Computed values

With HSE, we obtain for the tetragonal Sc3Cu2(110) surface in P4/mmm (9.1 Å film) a work function of 3.4 eV.
Calculations on the monoclinic ordered Zr0.5Ti0.5Si0.5Ge0.5(010) surface in Pm (12.9 Å film) with vdW-DF3-opt2 yield a work function of 4.0 eV.
Calculations on the rhombohedral V6Au(10-10) surface in R-3 (16.1 Å film) with rMS-RPBEl yield a work function of 4.1 eV.
Calculations on the (001) surface of RuP3 in P-1 (18.1 Å film) with r2SCAN+D3(BJ) yield a work function of 5.2 eV.
Calculations on the trigonal Sr2Ca4La(11-20) surface in P3m1 (7.8 Å film) with r²SCAN yield a work function of 2.6 eV.
Calculations on a (100) film of V6Mo (about 9 Å thick ({332} on the underlying cubic axes), with Ti for the outermost V) with HSE yield a work function of 3.5 eV.
Calculations on a (10-10) film of Nb4V2C3 (about 9 Å thick ({11-20} on the underlying hexagonal axes)) with GGA-PBEsol yield a work function of 3.5 eV.
With r2SCAN+D3(BJ)-ATM+SOC, we obtain for the (100) surface of BaAu2GaAl in I-4m2 (4.5 Å film) a work function of 3.4 eV.
Calculations on the orthorhombic ZrNiGe(001) surface in Pnma (10.9 Å film) with HISS yield a work function of 3.4 eV.
Calculations on the (10-10) surface of Ca3CuIn3Si2 in P-62m (12.5 Å film) with r²SCAN yield a work function of 3.1 eV.
With GGA-PBEsol, we obtain for a (11-20) film of ordered Ba0.5Sr0.5CuSi (about 8 Å thick, with Cs for the outermost Ba) a work function of 3.0 eV.
Calculations on the tetragonal MoFe4(110) surface in I4/m (9.0 Å film) with GGA-PBEsol yield a work function of 4.2 eV.
With r²SCAN, we obtain for the tetragonal MoPd7(100) surface in I4/mmm (5.8 Å film) a work function of 4.8 eV.
Calculations on the (010) surface of RuCrO4 in Cmmm (9.6 Å film) with optB86b-vdW (remark: doubtful) yield a work function of 6.0 eV.
With GGA-PBEsol, we obtain for a substitutional vanadium impurity at the tungsten site in a sheet of ordered W0.5Mo0.5S1.5Se0.5 (1 in 6) (remark: doubtful) a work function of 6.0 eV.
Calculations on the tetragonal W5Ir4Ni(110) surface in P4/mmm (7.7 Å film) with r²SCAN yield a work function of 4.8 eV.